First-principles data

* ordered Ga0.125Al0.875 [No. 225]: r2SCAN meta-GGA Vzz(Ga) 0.00 ×10²¹ V/m²